{"formula": "Cs3IrH6", "sg": "Fm-3m", "xc": "r2SCAN shifted to the HSE06 gap + spin-orbit coupling", "onset of direct absorption at 10 per μm [eV]": 5.17, "direct absorption at 589 nm [per μm]": 0.00, "efficiency of an ideal solar cell 0.5 μm thick by direct absorption [%]": 0.0}
{"formula": "cubic magnesium peroxide", "xc": "r2SCAN shifted to the HSE06 gap", "onset of direct absorption at 10 per μm [eV]": 6.64, "direct absorption at 589 nm [per μm]": 0.00, "efficiency of an ideal solar cell 0.5 μm thick by direct absorption [%]": 0.0}
{"formula": "Cs2Pb2SeS2", "sg": "C2/m", "xc": "r2SCAN+rVV10 shifted to the HSE06 gap", "onset of direct absorption at 10 per μm [eV]": 2.36, "direct absorption at 589 nm [per μm]": 4.0}
{"formula": "RaAg6F12", "sg": "R-3m", "xc": "r2SCAN shifted to the HSE06 gap", "onset of direct absorption at 10 per μm [eV]": 0.83, "direct absorption at 589 nm [per μm]": 37, "efficiency of an ideal solar cell 0.5 μm thick by direct absorption [%]": 23.0}